Crystal  Space group  Method  net spin moment [μ_B/atom]
CsPt2Hg2  I4/mmm  r2SCAN+rVV10  0.00